Simulation summary

Sc₃Zr₂Co₂ (C2/m), (001) facet, 22.3 Å thick film by r2SCAN => average distance from each atom to its closest neighbor 2.526 angstrom, slab thickness between the outermost nuclei 21.42 angstrom, separation of the closest pair of atoms 2.418 angstrom
Ti₂VSi₃ (Amm2), (010) facet, 3.7 Å thick film by PBEsol => average distance from each atom to its closest neighbor 2.543 angstrom, slab thickness between the outermost nuclei 2.137 angstrom, separation of the closest pair of atoms 2.524 angstrom
VMo₄ (R3̄m), (0001) facet, 17.9 Å thick film by r2SCAN => average distance from each atom to its closest neighbor 2.617 angstrom, slab thickness between the outermost nuclei 16.68 angstrom, separation of the closest pair of atoms 2.444 angstrom
SrAuSbTe3 (P21/m), (010) surface, 6.6 Å film by HSE06 => average distance from each atom to its closest neighbor 2.827 angstrom, slab thickness between the outermost nuclei 5.096 angstrom, separation of the closest pair of atoms 2.655 angstrom
ZrTaC₂, film with its surfaces parallel to the (010) planes, approx. thickness 9 Å, W instead of the outermost Ta by PBEsol => average distance from each atom to its closest neighbor 2.157 angstrom, thickness between the outermost atoms 6.883 angstrom, shortest interatomic distance between a substituted site and the remainder of the film 1.988 angstrom
TaRuFeAl (F4̄3m), (110) facet, 8.5 Å thick film by r2SCAN => average distance from each atom to its closest neighbor 2.549 angstrom, slab thickness between the outermost nuclei 6.601 angstrom, separation of the closest pair of atoms 2.509 angstrom
Mg₃Sc₄Rh (P4/mmm), (110) facet, 9.2 Å thick film by r2SCAN => average distance from each atom to its closest neighbor 2.934 angstrom, slab thickness between the outermost nuclei 6.973 angstrom, separation of the closest pair of atoms 2.576 angstrom
Pd₈AuSn₂ (Immm), (010) facet, 10.8 Å thick film by r2SCAN => average distance from each atom to its closest neighbor 2.667 angstrom, slab thickness between the outermost nuclei 9.824 angstrom, separation of the closest pair of atoms 2.593 angstrom
RaCrS₂ (P4/nmm), (100) facet, 9.2 Å thick film by r2SCAN => average distance from each atom to its closest neighbor 2.603 angstrom, slab thickness between the outermost nuclei 7.026 angstrom, separation of the closest pair of atoms 2.395 angstrom
RuCoPbO6 (P312), (11-20) surface, 7.6 Å film by r2SCAN (remark: doubtful) => average distance from each atom to its closest neighbor 1.846 angstrom, slab thickness between the outermost nuclei 7.753 angstrom, separation of the closest pair of atoms 1.646 angstrom
inverse Heusler Fe₂NiGa, (110) facet, 6.0 Å thick film by r2SCAN => average distance from each atom to its closest neighbor 2.435 angstrom, slab thickness between the outermost nuclei 4.326 angstrom, separation of the closest pair of atoms 2.398 angstrom
Rh₅Zn (P4/mmm), (101) facet, 13.1 Å thick film by r2SCAN => average distance from each atom to its closest neighbor 2.618 angstrom, slab thickness between the outermost nuclei 12.06 angstrom, separation of the closest pair of atoms 2.566 angstrom
Mn2AlO6 (P-31m), (10-10) surface, 8.1 Å film by r2SCAN => average distance from each atom to its closest neighbor 1.788 angstrom, slab thickness between the outermost nuclei 7.044 angstrom, separation of the closest pair of atoms 1.741 angstrom
CoCrP₂ (P2₁/m), (010) facet, 10.7 Å thick film by PBEsol => average distance from each atom to its closest neighbor 2.207 angstrom, slab thickness between the outermost nuclei 9.329 angstrom, separation of the closest pair of atoms 2.086 angstrom
MgCd₂STe₂ (P3m1), (112̄0) facet, 6.6 Å thick film by HSE06 => average distance from each atom to its closest neighbor 2.627 angstrom, slab thickness between the outermost nuclei 5.076 angstrom, separation of the closest pair of atoms 2.467 angstrom
nickel (Fm3̄m), (110) facet, 3.7 Å thick film by PBEsol => average distance from each atom to its closest neighbor 2.320 angstrom, slab thickness between the outermost nuclei 2.276 angstrom, separation of the closest pair of atoms 2.276 angstrom
ScAu₂Al (Fm3̄m), (110) facet, 4.6 Å thick film by r2SCAN => average distance from each atom to its closest neighbor 2.714 angstrom, slab thickness between the outermost nuclei 2.371 angstrom, separation of the closest pair of atoms 2.693 angstrom
Y₅Te, film with its surfaces parallel to the (110) planes, approx. thickness 13 Å, La instead of the outermost Y by PBEsol => average distance from each atom to its closest neighbor 3.245 angstrom, thickness between the outermost atoms 11.26 angstrom, shortest interatomic distance between a substituted site and the remainder of the film 3.211 angstrom
CoCu4 (R-3m), (0001) surface, 10.3 Å film by r2SCAN => average distance from each atom to its closest neighbor 2.507 angstrom, slab thickness between the outermost nuclei 8.303 angstrom, separation of the closest pair of atoms 2.507 angstrom
Y2NBi (P4/nmm), (100) surface, 4.5 Å film by r2SCAN => average distance from each atom to its closest neighbor 2.392 angstrom, slab thickness between the outermost nuclei 2.945 angstrom, separation of the closest pair of atoms 2.158 angstrom
MgScZr, film with its surfaces parallel to the (100) planes, approx. thickness 8 Å, Li instead of the outermost Mg by PBEsol => average distance from each atom to its closest neighbor 3.032 angstrom, thickness between the outermost atoms 6.872 angstrom, shortest interatomic distance between a substituted site and the remainder of the film 3.220 angstrom
ZrIrCu (Cmcm), (100) surface, 6.3 Å film by r2SCAN => average distance from each atom to its closest neighbor 2.598 angstrom, slab thickness between the outermost nuclei 4.107 angstrom, separation of the closest pair of atoms 2.547 angstrom
LaRh₂Si₂ (I4/mmm), (100) facet, 6.1 Å thick film by r2SCAN => average distance from each atom to its closest neighbor 2.517 angstrom, slab thickness between the outermost nuclei 4.319 angstrom, separation of the closest pair of atoms 2.326 angstrom
ZrNiAuAl (P-3m1), (10-10) surface, 14.7 Å film by r2SCAN => average distance from each atom to its closest neighbor 2.537 angstrom, slab thickness between the outermost nuclei 13.51 angstrom, separation of the closest pair of atoms 2.436 angstrom